First-principles data

r²SCAN gives Ta substituting for Al at the Σ3 (111)[1-10] symmetric tilt grain boundary in RuAl with the CsCl structure (solute coverage of one atom per 0.62 nm²) (remark: not checked against measurements) a segregation energy at the most stable site, relative to a substitutional site in bulk RuAl (negative = favorable segregation) of 0.62 eV. RPBE predicts that Si in place of an interfacial Ru atom in the RuAl(110)/Ti(0001) coincidence cell (area per solute 1.26 nm², surface cell ratio 10:18, relative rotation 5.3°, residual Ti strain -2.2% / -4.2%) (remark: not checked against measurements; an idealized interface, with no sites tried inside the Ti) has a segregation energy at the most stable site, relative to a substitutional site in bulk RuAl (negative = favorable segregation) of -0.03 eV. r²SCAN predicts that P substituting for Al at the coincidence interface of RuAl(110) with O-terminated α-quartz SiO2(0001) (substituting for Al 2.8 Å from the interface plane, one solute atom per 1.26 nm², matched at 10:6 surface cells, rotated by 0°, SiO2 strained by 1.1% and -1%) (remark: not checked against measurements; an idealized interface, with no sites tried inside the SiO2; the partner has distorted; may not be fully relaxed; the host has moments that may be an artifact; the interface was relaxed in a higher electronic state) has an energy of the segregated solute minus that of the solute on a substitutional site in bulk RuAl of -0.02 eV.